First-principles data

According to ωB97X-D3(BJ), gaseous AlH2F⁺ (doublet, cation of: fluorodihydridoaluminium) has a harmonic vibrational frequency of mode 1 of 6 (ascending order) of 203 cm^-1, a harmonic vibrational frequency of mode 2 of 6 (ascending order) of 395 cm^-1, a harmonic vibrational frequency of mode 3 of 6 (ascending order) of 447 cm^-1, a harmonic vibrational frequency of mode 4 of 6 (ascending order) of 765 cm^-1, a harmonic vibrational frequency of mode 5 of 6 (ascending order) of 947 cm^-1 and a harmonic vibrational frequency of mode 6 of 6 (ascending order) of 2060 cm^-1.
At the HSE06 on r2SCAN+rVV10 geometries level, an unsupported (100) nanosheet comprising 3 cationic layers of antipolar Pbca-Hf₀.₅Zr₀.₅O₂ (clean slab, Hf and Zr on alternating planes, indexed to a 10.0 × 5.2 × 5.1 Å bulk cell) (remark: not checked against measurements) shows a total energy of the corresponding bulk phase relative to the bulk m-phase (P21/c) of 55.4 meV per cation.
According to optB88-vdW//rev-vdW-DF2, SiCl₂(CH₃)₂* on Ni(111) (remark: the same calculation in rev-vdW-DF2 missed its lab check on binding energies) has a harmonic free energy of adsorption at 10 Pa and 200 °C of 0.55 eV, a harmonic free energy of adsorption at 10 Pa and 300 °C of 0.79 eV and a harmonic free energy of adsorption at 10 Pa and 400 °C of 1.02 eV.
At the LC-ωPBE level, a Si dangling bond with three Si back-bonds in the near-interface region of Si(001) covered by HfSiO₄ (0.6 Å into the Si from interface 1, the upper (001) face of Si against HfSiO4, total charge 0, reaction: Si• + HF → Si-F + H) (remark: one path at one site in one model; the released atom ends up bonded, not free; not checked against measurements) shows an energy of the initial state with respect to the neutral dangling bond plus free HF of -0.33 eV, an EFS relative to neutral DB + HF(g) of 0.35 eV and a reaction energy from isolated reactants to isolated products of 0.30 eV.